Calculated properties

Ba2PtNi3 [No. 166] by HSE (remark: without LO-TO splitting) → highest zone-center phonon 168 cm-1
LaTlInYSe4 [P2/m] by HSE → calculated band gap 1.47 eV
Sn2ZrS4Te2 [No. 164] by rev-vdW-DF2 → density of states within about 0.2 eV of the Fermi level 0.386 states/eV per atom
Sr3HfMn2O9 [P-3m1] by SevenNet-l3i5 (machine-learned potential) → shear modulus (Hill average) 87.32 GPa, Young's modulus (Hill average) 214.9 GPa, Poisson's ratio (Hill average) 0.230, longitudinal speed of sound in a polycrystal 6.330 km/s, transverse speed of sound in a polycrystal 3.747 km/s, elastic Debye temperature 534.2 K
CH8N4O4S [No. 2] by vdW-DF2 (remark: doubtful: it includes the strain energy of another functional's geometry) → formation energy -0.53 eV/atom
TeAsI [No. 11] by DFT-LDA → electron effective mass 0.22 m_e
HfRuGe [No. 62], +1% biaxial strain in (100), no Poisson relaxation by r²SCAN → density of states within about 0.4 eV of the Fermi level 0.339 states/eV per atom, energy relative to the unstrained cell 4.834 meV/atom, mean in-plane stress, positive in tension 4.681 GPa
Bi4S2TeSeCl4 [No. 8] by GLLB-SC → hole mass (harmonic mean over directions) 1.775 m_e
Pd8Ag3 [No. 12] by r²SCAN → volume 15.6 Å³/atom
gadolinium vanadate [No. 13], cell parameters taken from GdTaO4 by HSE → largest spin moment on one atom 6.847 μB
Pd20AgAu3 [No. 139], uniaxial strain ∥ [110]: +0.8% by EAM (force field) → volume 15.1 Å³/atom
Lu3AlO6 [No. 36], (100) biaxial strain, ε = +3.6% by HSE → volume 13.2 Å³/atom
TiPt2Se6 [C2/m], on the lattice of SnPt2Se6 by HSE06+D3(BJ) → calculated band gap 0.62 eV
NiSn4 [P3121] by SevenNet-l3i5 (machine-learned potential) → volume 23.3 Å³/atom
HgPbTe2 [No. 115] by DFT-LDA → volume 38.4 Å³/atom
Ti4CrMoFe2 [No. 123] by PET-OMat-S (machine-learned potential) → lowest optical phonon at the zone centre (negative if imaginary) 148.4 cm⁻¹
C6H4ClNO [No. 4], pressurized to 1 GPa by r²SCAN+D3(BJ) → hole mass (harmonic mean over directions) 5.433 m_e
Sc2TiO [No. 194] by MACE-MPA-0 (machine-learned potential) → volume 16.0 Å³/atom
Ti2Pt6B [Fm-3m], on the lattice of Ti2Co6B by GGA-PBEsol → density of states within about 0.2 eV of the Fermi level 0.999 states/eV per atom
CB4Cl6O [No. 160], pressurized to 1.5 GPa by r²SCAN+D3(BJ) → lowest optical phonon at the zone centre (negative if imaginary) 40.09 cm⁻¹
PdAuIn [No. 107], uniaxial strain ∥ [001]: -0.75% by r²SCAN-L → density of states within about 0.2 eV of the Fermi level 0.366 states/eV per atom, mean Fermi velocity 10.32 10⁵ m/s, energy relative to the unstrained cell 0.359 meV/atom, uniaxial stress, positive in tension -0.514 GPa
LaRu3Ni2 [No. 191] by BLYP (remark: doubtful: it includes the strain energy of another functional's geometry) → formation energy -0.08 eV/atom
MnRu2PtNi4 [No. 123] by PBEsol+SOC → magnetic moment 0.21 μB/atom
MoAl8 [No. 139] by SevenNet-0 (machine-learned potential) (remark: doubtful: it relaxed to a cell whose proportions differ from the given one's by over 8%; without LO-TO splitting) → highest zone-center phonon 271 cm-1